Computed values

[r2SCAN] MnV2O5 [Cmcm]: bulk elastic modulus = 171 GPa
[r2SCAN] ordered Cd0.5Zn0.5SnSb2 [I-4]: bulk elastic modulus = 45 GPa
[r2SCAN] ordered Ca2Hf0.5Zr0.5O4 [Pbam]: bulk elastic modulus = 135 GPa
[r2SCAN] Sr4BiO7 [P21]: bulk elastic modulus = 87 GPa
[r2SCAN] BaScO3 [Pm-3m]: bulk elastic modulus = 127 GPa
[PBEsol] SrLaTe2 [R-3m]: bulk elastic modulus = 47 GPa
[r2SCAN] o-triiron boride: bulk elastic modulus = 211 GPa
[r²SCAN+rVV10] K2S [Fm-3m]: bulk elastic modulus = 21 GPa
[LDA] K2ZrGe2O7 [C2/c]: bulk elastic modulus = 71 GPa
[r²SCAN+U] ZnCrF6 [R-3]: bulk elastic modulus = 32 GPa
[r2SCAN] TcFe6Si [Cmmm]: bulk elastic modulus = 176 GPa
[r2SCAN] NaCrP2S6 [P2_1/c]: bulk elastic modulus = 17 GPa
[r²SCAN+rVV10] RbAs [P2_12_12_1]: bulk elastic modulus = 18 GPa
[r2SCAN] CrTi2Te4 [C2/m]: bulk elastic modulus = 52 GPa
[r²SCAN+D4] C14Cl2F8 [P2_1/c]: bulk elastic modulus = 13 GPa
[r2SCAN] ZrNbFe4 [F-43m]: bulk elastic modulus = 151 GPa
[r2SCAN] CaSc2Au3 [P4/mmm]: bulk elastic modulus = 89 GPa
[r2SCAN] NaCl-type thulium monosulfide: bulk elastic modulus = 112 GPa
[r2SCAN] Y2Ir3Al [R-3m]: bulk elastic modulus = 172 GPa
[r2SCAN] SrCaPt [P2_1/c]: bulk elastic modulus = 32 GPa
[r2SCAN] FePt8 [P-1]: bulk elastic modulus = 257 GPa
[r2SCAN] Ca5P8 [C2/m]: bulk elastic modulus = 56 GPa
[r2SCAN] KCa(CO3)F [P-6m2]: bulk elastic modulus = 60 GPa
[r²SCAN+rVV10] As16Te3 [R-3m]: bulk elastic modulus = 42 GPa
[r²SCAN+rVV10] Al2BiSb [I-42d]: bulk elastic modulus = 52 GPa
[r2SCAN] ordered Cd0.25Zn0.75S [I-42m]: bulk elastic modulus = 73 GPa
[r2SCAN] Ni2Sb3 [P6_3/mmc]: bulk elastic modulus = 78 GPa
[r²SCAN+D4] ZrGeTe [P4/nmm]: bulk elastic modulus = 47 GPa
[r2SCAN] orthorhombic distrontium silicide: bulk elastic modulus = 31 GPa
[r²SCAN+rVV10] Sc2(SO4)2(SeO4) [Pc]: bulk elastic modulus = 39 GPa
[r²SCAN+U] CrSbO4 [Cmmm]: bulk elastic modulus = 222 GPa
[r2SCAN] Sr4Cd3Tl [I4/mmm]: bulk elastic modulus = 28 GPa